{"formula": "Ru₂Si", "sg": "Pnma", "case": "0.2 at.% Ru-rich", "xc": "r²SCAN + dilute-defect thermodynamics", "remark": "this method missed its lab check on diffusion in compounds; a lower path may exist", "apparent a-axis diffusion activation energy at 300 °C, Ru antisite–vacancy complex mechanism, formation plus migration [eV]": 5.15, "apparent a-axis diffusion activation energy at 300 °C, Si antisite–vacancy complex mechanism, formation plus migration [eV]": 5.16, "effective E_a of diffusion by the divacancy mechanism at 300 °C, a direction, sum of formation and migration energies [eV]": 5.25, "Q_eff (E_f + E_m) for diffusion via Ru interstitials, ∥ a, 300 °C [eV]": 4.42, "Q_eff (E_f + E_m) for diffusion via Si interstitials, ∥ a, 300 °C [eV]": 4.70}